Calculated properties

We ran DD-r2SCAN on an interstitial F atom next to In-site Hf in monoclinic IGZO (InGaZnO4) in P2/m, #10 (with its cations ordered, on the In site with 6 O neighbours at a mean 2.19 Å, net spin 0 μB at charge +2 and 1 μB at charge +1) (remark: the same atoms are lower as another defect; a lower electronic state was found; such barriers missed their lab check, and real ones can be far lower) and found that its classical capture barrier from the configuration-coordinate curves (hole capture at charge +1) is 0.55 eV.
When Fe on Ga's site at the perfect basal screw dislocation in hexagonal gallium nitride (GaN) in P6_3mc, #186 (Burgers vector 1/3⟨11-20⟩, line along ⟨11-20⟩, core structure: shuffle set, in the middle of a six-membered ring, one defect per 12.7 Å of line) is calculated with dielectric-dependent r2SCAN hybrid on r2SCAN geometries (remark: the same calculation in r2SCAN missed its lab check in Si), the binding energy to the dislocation (positive if they attract, charge 0) is 0.41 eV.
When CH3CH2CH2CH* dissociating to CH3CH2CH2C* + H* on Al/Cu-terminated θ-CuAl2(101) is calculated with RPBE//rev-vdW-DF2 (remark: not checked against measurements), the reaction energy (each species adsorbed separately) is 0.46 eV.
We ran rev-vdW-DF2 on the band of the bend of SiH bonded to three Si (4 modes per cell) at the reacting site after the step Si-H* + SiMe3(NMe2) → Si-SiMe3* + HNMe2 on Si(110), with one H on each top Si atom (1.3 nm² cell) (remark: not checked against measurements; the product may have lower forms) and found that its infrared intensity (per cell, field normal to the surface) is 2.4 km/mol.
When Si-site Ga next to C-site B in 4H-silicon carbide (in its lowest form at each charge) is calculated with hybrid DFT (HSE06) (remark: the pair may not be bound; not checked against measurements), the lowest principal value of the elastic dipole (positive if it expands the crystal) (charge -2, Fermi level at the valence band top) is 11.0 eV, the middle principal value of the elastic dipole (positive if it expands the crystal) (charge -2, Fermi level at the valence band top) is 11.9 eV and the highest principal value of the elastic dipole (positive if it expands the crystal) (charge -2, Fermi level at the valence band top) is 19.6 eV.
When an O vacancy holding one H (charge 0; as H on metal; the missing O was bonded to 2 Ga and 1 Zn; nearest metals Ga at 1.7 Å, Zn at 2.0 Å, Ga at 2.3 Å, Zn at 3.2 Å and Ga at 3.3 Å) in amorphous In-Ga-Zn-O (In:Ga:Zn = 1:3:6) is calculated with hybrid DFT (HSE06) (remark: not checked against measurements; a learned potential made the glass), the energy relative to the mean of the two neighbouring charge states (positive if this form is never stable) is 0.45 eV.
We ran optB88-vdW//rev-vdW-DF2 on the surface reaction CH3CH2OH(ads) → CH3CHOH(ads) + H(ads) on Cp-covered Ir(111) (1.9 Cp nm⁻²) (1.61 nm² cell) (remark: the same calculation in rev-vdW-DF2 missed its lab check on clean surfaces' barriers; the layer has a lower arrangement that the search missed; any barrier to entering the layer is left out) and found that its energy of the transition state relative to the gas-phase reactant is 0.04 eV.
We ran transition-state theory on r2SCAN+rVV10 on the reaction Ga-O + NH3 → Ga-NH2 + H-O of one molecule with one Ga-O bond in amorphous Ga2O3 network (at one 1.84 Å bond picked as typical, with the attacked Ga bonded to 4 O, and the leaving O to 3 Ga at angles of 114° and 114° to the bond) (remark: not checked against measurements; a learned potential made the glass; other bonds change too; the search is unsure in glasses with a metal; the attacked bond doesn't fully break; includes a lasting rearrangement of the glass; no tunnelling or back reaction) and found that its log10 of the rate per bond in s⁻¹ (in equilibrium with the gas at 1 bar, 400 °C) is -14.0 and its log10 of the rate per bond in s⁻¹ (in equilibrium with the gas at 1 bar, 900 °C) is -6.0.
We ran rev-vdW-DF2 on outward diffusion of O at the Al-terminated NiAl(100) surface (the most weakly bound atom of an adsorbed layer of 10.6 O atoms/nm² (7 per cell), with the others left on the surface, from its most stable site 2.15 to 4.3 Å deep to that up to 2.15 Å deep) (remark: not checked against measurements; the layer reconstructs the surface, and other reconstructions may be lower; a whole plane shifted sideways, so it may depend on the slab's size; metastable, as a structure with another adatom moved lies lower; the saddle leads to a state with a displaced host atom; not the effective barrier, as the route passes a lower minimum that would trap the atom) and found that its energy of the saddle point relative to the starting site (without zero-point energy) is 0.02 eV.
We ran ωB97M-V//ωB97X-D3(BJ) on gaseous Pt(NH2NH)F5 (remark: a species has a lower, rearranged form) and found that its ground-state spin multiplicity is 3.
When H_i in the interfacial region of SiO2 on Si(111) (5.2 Å into the amorphous SiO2 from interface 1, bonded to 1 H at charge +1, bonded to 1 H at charge -1) is calculated with HISS (remark: one site in one model; its rebonding leaves an atom further out short of a bond; the defect moves or rebonds away from this site; the same calculation in HSE06 missed its lab check), the effective correlation energy U (charge 0) is 0.90 eV.
When O-site P in monoclinic hafnium oxide in P2_1/c, #14 (threefold O site, charge +1, P relaxed off the site, like an interstitial beside a vacancy) is calculated with DFT (r2SCAN), the displacement of P from the lattice site is 1.30 Å.